Simulation summary

α-Ga2O3 (R-3c) with H on 2.08% of the O sites (1.3×10²¹ cm⁻³), periodic array of neutral dopants, at the undoped r2SCAN lattice, no spin-orbit coupling | TASK on r²SCAN geometries (remark: not checked against measurements; the mass is rough, as the band is strongly mixed) | band velocity at the Fermi surface normalized to the undoped band's (corrected for the dopant array's band folding) 0.56
a-SiO2 (4.1 OH/nm²), reaction O-H* + O-Ta(OEt)4* → (O)2Ta(OEt)3* + EtOH (later ligand exchange; following O-H* + Ta(OEt)5 → O-Ta(OEt)4* + EtOH; the grafted Ta is bonded to one O and one OH of the surface), 1.45 nm² supercell | HSE06-D3(BJ)//r²SCAN+rVV10 with a ωB97M-V cluster correction (remark: r2SCAN+rVV10 missed its lab check on barriers; one patch of a glass that a learned potential made) | activation energy E_a 0.44 eV | E(TS) − E(adsorbed products) 0.69 eV | largest energy rise from any state to any later state along the reaction coordinate, including product desorption 1.00 eV
amorphous In-Ga oxide (In:Ga = 1:2), O atom (bonded to 2 In and 1 Ga at 1.89 to 2.15 Å), defect-free, quenched sample 8 | LAK on r²SCAN geometries (remark: such values missed their lab check; a learned potential made the glass) | ¹⁷O quadrupolar coupling constant C_Q 4.48 MHz
pristine MgO(100), ordered monolayer of the carboxylic acid C9H18O2 (R-COOH → RCOO* + H*, R = octyl, H* on a surface anion) | rev-vdW-DF2 (remark: this kind of calculation missed its lab check) | optimal packing density among 3.25, 3.79 and 4.55 (lowest energy per molecule) 4.55 molecules/nm²
amorphous In-Zn oxide (In:Zn = 1:1), O atom (neighbours Zn at 1.94 Å (which has 4 O), Zn at 2.04 Å (4 O), In at 2.17 Å (6 O), In at 2.45 Å (4 O); 3.85 Å from the defect) at an O vacancy (charge 0; the missing O was bonded to 1 In and 2 Zn; nearest metals Zn at 1.7 Å, In at 1.8 Å, Zn at 2.3 Å, Zn at 3.4 Å and Zn at 3.5 Å), 1 eV broadening, energy scale calibrated to ZnO's measured peak | r²SCAN with half a core hole (remark: such values missed their lab check; a learned potential made the glass; the structure isn't a minimum in HSE06) | E_onset (O K-edge, σ = 0.25 Mb) 531.32 eV | centre of gravity of the oxygen K-edge X-ray absorption spectrum over 528–548 eV 538.31 eV | E_peak (O K-edge XAS, peak 1 of 3) 534.5 eV | position of the 2nd of 3 oxygen K-edge absorption peaks 537.7 eV | E_peak (O K-edge absorption, peak 3 of 3) 546.1 eV
N(CH3)3 transfer from adsorbed AlH2(N(CH3)3) to the Al-terminated NiAl(100) surface (leaving adsorbed AlH2) | rev-vdW-DF2 (remark: this method puts whole depositions too far uphill) | surface reaction energy ΔE, each adsorbate in its own cell 0.03 eV
β-gallium oxide, substitutional N on the O site adjacent to substitutional S on the O site, charge 0, spin 1/2, on the O site with 3 Ga at a mean 1.91 Å and the O site with 3 Ga at a mean 1.87 Å, about C1 symmetry, nucleus: S with 3 Ga at 2.19 to 2.28 Å, part of the defect, 3.21 Å from the atom with the most spin | r²SCAN on HSE06 geometries (remark: this charge is never the stable one; the sign means little, as η is near 1) | ³³S NQCC 7.43 MHz
carbon (Fd-3m, no. 227), Co on C's site at the 90° Shockley partial, Burgers vector 1/6⟨112⟩, line along ⟨110⟩, glide plane (111), core structure: glide set, with the double-period reconstruction, one defect per 10.1 Å of line | r2SCAN (remark: not checked against measurements) | Fermi level above the bulk VBM at which the defect at the core changes between charge states +1 and 0 0.64 eV | Fermi level above the bulk VBM at which the defect at the core changes between charge states 0 and -1 2.21 eV | Fermi level above the bulk VBM at which the defect at the core changes between charge states -1 and -2 2.55 eV | charge transition level ε(+1/0) in the bulk, relative to the VBM 1.60 eV | charge transition level ε(0/-1) in the bulk, relative to the VBM 2.96 eV | charge transition level ε(-1/-2) in the bulk, relative to the VBM 4.20 eV
amorphous In-Zn oxide (In:Zn = 1:3), O atom (bonded to 4 Zn; 3.19 Å from the defect) at an O vacancy (charge 0; the missing O was bonded to 1 In and 3 Zn; nearest metals In at 1.7 Å, Zn at 1.8 Å, Zn at 2.1 Å, Zn at 2.5 Å and In at 3.3 Å) | r2SCAN (remark: such values missed their lab check; a learned potential made the glass; it may ionize in a larger cell) | ¹⁷O quadrupolar coupling constant C_Q -1.88 MHz | EFG asymmetry parameter η 0.56
breaking of the Zr-O bond in a cluster model of ZrO2, Zr(OH)F2-OZr(OH)3, by aqueous H2O2 along a pathway that preserves the latter's O-O bond, 3 additional explicit H₂O, etchant at 1 mol L⁻¹, path starting with binding of the new group at the metal center | ωB97M-V/SMD//B3LYP-D4 (remark: this method missed its lab check; the metal has fewer neighbors than in many solids, so may react far more easily than its film; the metal may hold too few waters; ωB97M-V's barriers on metals are below measured ones; forms with a further bridge, which can be much lower, were left out) | overall free-energy barrier ΔG‡ (25 °C, largest climb from the reactants or any earlier minimum) 66.2 kJ mol⁻¹ | log₁₀(k_TST/s⁻¹) per bond (25 °C, [etchant] = 1 M) 1.2
5-fold site on the ScF3(100) surface, ligand transfer F* + AlCl2(CH3) → Cl* + AlFCl(CH3), which hands Cl to a top Sc atom (originally bonded to 5 F), 1.62 nm² surface cell | RPBE//r²SCAN+rVV10 (remark: not checked against measurements) | E_ads before reaction (negative = bound) -1.26 eV | reaction energy from the separated reactants to the separated products 0.10 eV
amorphous indium gallium zinc oxide (In:Ga:Zn = 2:3:1 in atomic ratio) with interstitial chlorine, averaged across sites | r²SCAN + transition-state theory (remark: a learned potential made the glass; not checked against measurements; a lower hop is often missed; one hop doesn't show how mobile it is) | log10 of the Cl jump frequency per second via the lowest-barrier path, q = -1, at 100 °C -2.7 | log10 of the Cl jump frequency per second via the lowest-barrier path, q = -1, at 250 °C 1.8 | log10 of the Cl jump frequency per second via the lowest-barrier path, q = -1, at 400 °C 4.2
amorphous gallium-zinc oxide (1:5 Ga:Zn), Zn atom (bonded to 4 O; to 5 O without the defect; 2.40 Å from the defect) at an O vacancy holding one H (charge +1; as H on metal; the missing O was bonded to 5 Zn; nearest metals Zn at 2.1 Å, Zn at 2.1 Å, Zn at 2.4 Å, Zn at 2.4 Å and Zn at 2.8 Å) | LAK on r²SCAN geometries (remark: such values missed their lab check; a learned potential made the glass) | C_Q(⁶⁷Zn) -23.1 MHz
atomic H adsorbed on Al-terminated θ-CuAl2(001) precovered with 10.9 H per nm², surface cell area 1.83 nm² | rev-vdW-DF2 (remark: this method missed its lab check on clean surfaces) | H2(g)-referenced formation energy 0.11 eV
HBr adsorbed on Sc/Si-terminated ScSi(010) (axes c < a < b) | r²SCAN+rVV10//rev-vdW-DF2 (remark: the same calculation in rev-vdW-DF2 missed its lab check; some starts fell apart, so it may be short-lived) | adsorbate binding energy (negative = attractive) -0.46 eV
strontium fluoride (Fm-3m, no. 225), CaF2 prototype, tensile axis ∥ [110], all other σ_ij = 0 | PBEsol (remark: the same calculation in r2SCAN missed its lab check; in r2SCAN an instability sets in before the peak) | tensile σ_ideal (first true-stress peak) 10.8 GPa
amorphous gallium-zinc oxide (1:1 Ga:Zn), Ga atom (bonded to 5 O; 2.66 Å from the defect) at interstitial H (charge -1; as a hydroxyl; nearest metals Zn at 2.4 Å, Zn at 2.5 Å, Ga at 2.6 Å, Ga at 2.7 Å and Zn at 2.7 Å) | HSE06 on r²SCAN geometries (remark: such values missed their lab check; a learned potential made the glass; metals trap two of the electrons; includes a lasting rearrangement of the glass) | ⁷¹Ga C_Q 12.2 MHz
hexagonal lanthanum oxide (P-3m1, no. 164), substitutional Hf on the La site adjacent to the O self-interstitial, lowest-energy configuration for each charge state | HSEsol (remark: not checked against measurements) | relaxation volume (charge state +2, electron reservoir at the VBM) 7.1 Å3 | defect relaxation volume in charge state +2 at E_F = E_CBM 7.4 Å3
fluorinated monoclinic HfO2(001), with 7.6 bridging F per nm², S atom (bonded to 2 H, and to Hf of the surface; donating an H bond to O) of intact adsorbed H2S, coverage 0.95 per nm² | PBEsol ΔSCF on r²SCAN+rVV10 geometries (remark: its lab check passed, but had no case like this; one of several forms of this termination; the surface is metastable, as it has a lower form) | S 2p3/2 core ionization energy (relative to the vacuum level of the surface with no adsorbate, calibrated using one experimental peak) 169.77 eV
H/Ge(110) at a coverage of one H on every top-layer Ge atom, etch step (*Ge)(*GeH)Ge(OH)2 + H2O(g) + H2O(g) → (*Ge)Ge(OH)3 + *GeH2 + H2O(g) (H2O breaking the Ge-Ge chain bond, with a second H2O as the proton's relay; once the site has reacted with 1 H2O), 1.36 nm² surface cell | r²SCAN+rVV10 | final-state length of the newly formed Ge–O bond 1.79 angstrom | final-state length of the newly formed Ge–H bond 1.52 angstrom
4H-silicon carbide, substitutional Mg on the Si site adjacent to a C vacancy, polytype 4H, total charge Q = -1, local symmetry Cs | PBEsol at r²SCAN's lattice | ⟨d(Mg–C)⟩ over 3 C neighbors of the defect Mg 2.104 angstrom
amorphous In-Ga-Zn oxide (In:Ga:Zn = 2:1:3), Zn atom (bonded to 4 O at 1.95 to 2.05 Å), defect-free, quenched sample 5 | r²SCAN with semicore states (remark: such values missed their lab check; a learned potential made the glass) | C_Q(⁶⁷Zn) 22.7 MHz
amorphous 1:3:6 indium-gallium-zinc oxide, Zn atom (with a share of the trapped electrons; neighbours O at 1.95, 2.15 and 2.17 Å; nearest metal Zn at 2.40 Å; 1.77 Å from the defect) at an O vacancy holding one H (charge -1; as H on metal; the missing O was bonded to 4 Zn; nearest metals Zn at 1.6 Å, Zn at 1.8 Å, Zn at 1.8 Å, Zn at 2.3 Å and Zn at 3.1 Å) | r2SCAN (remark: a learned potential made the glass; metals trap two of the electrons, and in HSE06 such forms are almost never as stable as charge +1) | sphere-projected s population difference for the same atom (defective minus defect-free) 0.09
m-Hf0.5Zr0.5O2 (110) slab in vacuum (P21/c, 8 cation layers), alternating planes of hafnium and zirconium, uptake of 3 HF per 38 Å² cell on each face | r²SCAN+rVV10 (remark: not checked against measurements) | surface stress f along the 5.27 Å cell axis (f > 0 for tension) 0.67 N/m | surface stress f_⊥ (perpendicular to the 5.27 Å cell edge, positive for tension) -0.03 N/m | absolute off-diagonal component of the surface stress tensor, with one axis along the 5.27 Å cell edge 0.22 N/m
hafnon (hafnium silicate), substitutional Rh on the Si site | HSE06 | nearest-neighbour Rh–O distance, charge state +2 1.74 angstrom | off-centre displacement of the Rh atom at charge +2 0.30 angstrom | nearest-neighbour Rh–O distance, charge state +1 1.79 angstrom | off-centre displacement of the Rh atom at charge +1 0.00 angstrom | nearest-neighbour Rh–O distance, charge state 0 1.83 angstrom | off-centre displacement of the Rh atom at charge 0 0.01 angstrom
shorted capacitor of monoclinic (P21/c) Hf0.5Zr0.5O2 (001) between O-ended RuO2(100) electrodes, 8 cation planes thick, ordered alloy, clamped to the polar phase's lattice, twofold axis a along the polar phase's long axis, rutile RuO2 strained to fit the film, abrupt single-domain model, at the wider of its two interfaces | r²SCAN+rVV10 (remark: not checked against measurements; the film reconstructed here) | density of atomic contacts across the interface between film-side Zr and electrode-side Ru 6.3 per nm² | min. contact length (film Zr to electrode Ru) 2.97 angstrom | avg. contact length, film Zr to electrode Ru 3.34 angstrom
amorphous gallium-zinc oxide (2:1 Ga:Zn), Ga atom (with a share of the trapped electrons; neighbours O at 1.84, 1.86 and 2.03 Å; nearest metal Ga at 2.37 Å; 1.58 Å from the defect) at an O vacancy (charge 0; the missing O was bonded to 3 Ga; nearest metals Ga at 1.6 Å, Ga at 1.7 Å, Zn at 3.4 Å, Zn at 3.4 Å and Ga at 3.5 Å) | HSE06 ΔSCF on r²SCAN geometries (remark: not checked against measurements; a learned potential made the glass; includes a lasting rearrangement of the glass) | ΔBE(Ga 2p) relative to the Ga mean in the defect-free film -0.33 eV
a Ga dangling bond (backed by three N) near the interface of SiO2 on the polar faces of Al0.25Ga0.75N, 0.6 Å into the Al0.25Ga0.75N from interface 1, the metal face, (0001), of Al0.25Ga0.75N against SiO2, total charge 0, reaction: among the atoms of Ga-Cl + H2O, a step that breaks Al-Cl and forms Al-O | HISS (remark: one path at one site in one model; the reactants have a lower arrangement; not checked against measurements) | IS energy vs. isolated neutral passivated site + H2O(g) 0.11 eV
ZnSnO3 with an amorphous structure, one H2O molecule, at one cell's bottleneck, in a ring of 3 Sn, 2 Zn and 5 O atoms, centred 1.67 Å from the nearest atom of the undisturbed glass, closest contact H to O 1.27 Å | rev-vdW-DF2 on r²SCAN+rVV10 geometries (remark: not checked against measurements; a learned potential made the glass; bonds of the glass change; for the intact gas, which may also react with the glass; the energy may include a settling of the glass; a lower site may be missing) | diffusion energy barrier ΔE_diff (top of the easiest pathway through the glass, with the lowest-energy site as zero) 3.24 eV
tantalum nitride (P-6m2, no. 187), free-standing 1.3 nm thick (0001) film, 9 atomic planes, Ta termination on each side, ordered Cl adsorption on the top surface at 6.7 atoms nm⁻² | RPBE on rescaled r²SCAN geometries (remark: not checked against measurements; the adsorbed atoms are so close that they probably repel and overlap) | surface binding energy per adsorbed Cl atom with respect to ½ Cl2 (negative if favourable, not ZPE-corrected) -2.85 eV
aqueous [Mn(C6H5O7)(H2O)3], octahedral, quintet, ligand bound by 1 alcohol O and 2 carboxyl O, protonated at carboxyl O; ligand, in any protonation state: citrate | B3LYP-D4/C-PCM with no outer waters | Mn–O (ligand alcohol) bond distance 1.823 angstrom | shortest Mn–ligand bond distance among the carboxyl O donors 1.937 angstrom | longest Mn–O coordination bond length to a carboxyl donor atom 2.136 angstrom | min. Mn–water bond length 2.021 angstrom | largest Mn–O_w bond distance 2.226 angstrom
β-Si3N4(0001) with 6.0 NH2 and 6.0 NH per nm², etch step (*N)2(*NH)Si(NH2) + HF(g) + NH3(g) → (*N)(*NH)SiF(NH2) + *NH + NH3(g) (HF breaking the Si-N back bond (to *N), with NH3 as the proton's relay), 1.50 nm² cell | r²SCAN+rVV10 | ΔE_ZPE for the reaction, from isolated reactants to isolated products 0.16 eV